DFT results

| Formula | System | Functional | Remark | Phonon thermal conductivity at 300 K with the defect's mass mismatch but unchanged force constants [W m-1 K-1] |
|---|---|---|---|---|
| 4H-SiC | Ba-for-C substitution, 4H polytype, hexagonal (h) C site, charge +2, 2 unpaired electrons, no free-carrier scattering, 1e20 defects/cm³, averaged over directions | HSE06 (partly with r²SCAN force constants) + T-matrix and Boltzmann transport | the same calculation in r2SCAN missed its lab check on dopants that give free carriers; leaves out scattering by the defect's spin or reorientation; from a small supercell, whose images affect the defect strongly | 154 |